* Li2V2(PO4)3 [P21/c]: r2SCAN+U E$_f$ -2.57 eV atom⁻¹
* intermetallic Mn$_2$TiSn [Fm$\bar{3}$m]: r2SCAN meta-GGA imaginary part of the interband dielectric function at 3 eV 11, imaginary part of the interband dielectric function at 5 eV 9.2